Calculated properties

With vdW-DF2, we obtain for PCl3 on θ = 0.25 ML O (fcc hollows, 2×2) on Ir(111) (coverage 0.98 per nm², intact) (remark: at best metastable, as a reacted form is lower in r2SCAN+rVV10) a d_min(P_ads-Ir_surf) of 2.25 angstrom.